Simulation summary

[DFT (LDA)] wurtzite InSb, (10-10) facet, 11.9 Å thick film: VBM depth below vacuum = 4.71 eV [experimental value: InSb (F-43m): ionisation energy 4.8 eV (photoemission threshold)]
[DFT-PBEsol] Cs2Al2As2O7 in C2, #5, N atom occupying an O lattice site (site 2 of 3), site fraction 1/14 (remark: doubtful: it relaxed to a cell whose proportions differ from the given one's by over 8%): net spin magnetization integrated over the cell = 1 μ_B, largest atomic spin magnetic moment = 0.279 μ_B
[HSE06@PBE] SnPt2S3Se3 in Cm, #8, two-dimensional (2D) nanosheet, 1L: calculated lowest direct band-gap energy E_dir = 2.097 eV
[DFT-PBE] NbSiC2 in P63mc: average DOS within approximately ±0.4 eV of the Fermi level = 0.409 states/eV per atom
[DFT (LDA)] L12 Ni3Fe, neutral interstitial H atom, supercell of 32 atoms (remark: doubtful): average DOS within approximately ±0.4 eV of the Fermi level = 0.955 states/eV per atom
[PET-OMat-S (machine-learned potential)] ordered Cd0.25Zn0.75O in Cm, #8, Y atom occupying a Zn lattice site (site 5 of 6), site fraction 1/12: substitutional energy = -4.18 eV
[DFT-PBE] Ni2CuSn in Ama2, #40, (100) facet, 4.2 Å thick film (remark: doubtful): average DOS within approximately ±0.2 eV of the Fermi level = 0.635 states/eV per atom
[DFT (r2SCAN)] SnSi2Ge in P3m1: maximum phonon frequency at Γ (simulation cell) = 386.8 cm⁻¹, ΔH_mix relative to SnSi3 (P3m1) and SnGe3 (P3m1) = 16.53 meV atom⁻¹
[DFT-PBEsol] rutile-type IrO2, (001) facet, 6.3 Å thick film: mean distance to the closest neighbouring atom = 1.898 Å, distance between the top and bottom atomic planes of the slab = 4.791 Å, minimum distance between any two atoms = 1.875 Å
[DFT-PBE] ordered Cd0.25Zn0.75S0.5Se0.5 in Cmm2, #35: calculated largest eigenvalue gap in the neighborhood of the Fermi level = 1.351 eV, calculated E_LUMO − E_HOMO = 1.351 eV
[SCAN] Li in Fm-3m: average DOS within approximately ±0.2 eV of the Fermi level = 0.470 states/eV per atom, average band velocity magnitude at E_F = 8.516 10⁵ m/s
[DFT-PBE] β-TaNO in P21/c, (001) surface, 10.3 Å film: surface formation energy = 1.60 J/m²
[DFT-PBE] ordered Mg0.5Zn0.5O in Ama2, #40, (100) facet, 11.5 Å thick film: electron affinity = 3.75 eV
[DFT-PBE] BC2N in P222_1, #17, (110) facet, 7.7 Å thick film: VBM depth below vacuum = 5.26 eV
[DFT-PBEsol] ordered Mg0.5Cd0.5O in P-4m2, #115, In atom occupying a Mg lattice site, site fraction 1/8: a-axis length = 3.400 Å, unit-cell edge length c = 4.922 Å, avg. dopant–NN distance (4 neighbors) = 2.093 Å, change in average atomic volume = 2.151 %
[DFT-PBEsol] phenacite-type Ge3N4, C atom occupying a N lattice site (site 1 of 2), site fraction 1/24: net spin magnetization integrated over the cell = 1 μ_B, largest atomic spin magnetic moment = 0.410 μ_B
[DFT-PBE] YCI, Lu atom occupying an Y lattice site in a sheet, site fraction 1/8: average DOS within approximately ±0.4 eV of the Fermi level = 0.262 states/eV per atom
[PW91] ordered Ge0.25Si0.75O2 in P2/m, #10, neutral vacancy on the Si sublattice (site 2 of 2), supercell of 48 atoms (remark: doubtful: the moment doesn't fit the electron count, so bands are partly filled on this k-mesh): calculated largest eigenvalue gap in the neighborhood of the Fermi level = 3.513 eV, calculated E_LUMO − E_HOMO = 0.000 eV
[r2SCAN+D3(BJ)] In5NP3As in Imm2, #44, (010) facet, 6.1 Å thick film: VBM depth below vacuum = 4.90 eV
[DFT-PBEsol] InGaAs2 in Pmc21: volume = 25.3 Å³/atom
[HSE06@PBE] SiO2, (110) film, about 12 Å thick, with Se for the outermost O: VBM depth below vacuum = 7.31 eV
[DFT (r2SCAN)] L12 CeAl3, (111) facet, 5.0 Å thick film: E_vac − E_F = 3.22 eV
[DFT (r2SCAN)] hexagonal Pd2Ge in P-62m, (10-10) surface, 17.4 Å film: calculated band gap = 0.00 eV
[PET-OMat-S (machine-learned potential)] B3SbAs2 in Imm2, #44, (010) facet, 5.2 Å thick film: surface formation energy = 1.47 J/m²
[PET-OMat-S (machine-learned potential)] Si3SnGe2 in Cm, #8: volume = 23.8 Å³/atom
[MACE-MPA-0 (machine-learned potential)] ordered TaWGe0.5Si3.5 in Cm, #8: formation energy per atom = -0.33 eV atom⁻¹
[PET-MAD-S 1.6+D3(BJ) (machine-learned potential)] WMoS2Se2 in Pm: arithmetic mean of the Voigt and Reuss shear moduli = 35.42 GPa, VRH-averaged elastic modulus E = 86.54 GPa, polycrystalline Poisson's ratio ν (Hill average) = 0.222
[vdW-DF-cx] InGaAsSb in P3m1, (11-20) surface, 8.6 Å film: electron affinity = 3.69 eV
[MACE-MPA-0 (machine-learned potential)] CaAg4Bi2 in R-3m, #166 (remark: without LO-TO splitting): highest Γ-point phonon frequency = 136 cm⁻¹
[DFT-PBEsol] Ga2O3 in R-3: a-axis length = 5.035 Å, unit-cell edge length c = 13.90 Å, mass density = 6.118 g/cm3, mean distance to the closest neighbouring atom = 1.919 Å, Ga–neighbour distance averaged over the 3 closest atoms = 1.948 Å [experimental value: Ga2O3 (alpha, R-3c): density 6.44 g/cm³]
[SevenNet-l3i5 (machine-learned potential)] ordered In0.5Ga0.5AlO3 in Cm, #8: arithmetic mean of the Voigt and Reuss shear moduli = 64.08 GPa, VRH-averaged elastic modulus E = 168.4 GPa, maximum phonon frequency at Γ (simulation cell) = 721.3 cm⁻¹, ΔH_mix relative to GaAlO3 (Cm) and InAlO3 (Cm) = -35.23 meV atom⁻¹, polycrystalline Poisson's ratio ν (Hill average) = 0.314, longitudinal acoustic velocity (polycrystalline average) = 6.893 km s⁻¹
[DFT-PBEsol] fcc Cu, (001) facet, 7.3 Å thick film: average DOS within approximately ±0.2 eV of the Fermi level = 0.324 states/eV per atom